First-principles data

| formula | system | theory | remark | C_Q(¹⁷O) [MHz] |
|---|---|---|---|---|
| InGaZnO4 (amorphous) | O atom (bonded to 1 In, 1 Ga and 2 Zn; 3.00 Å from the defect) at interstitial H (charge +1; as a hydroxyl; nearest metals Zn at 2.3 Å, Zn at 2.3 Å, Zn at 2.6 Å, Zn at 2.6 Å and In at 2.8 Å) | LAK on r2SCAN geometries | such values missed their lab check; a learned potential made the glass | -3.57 |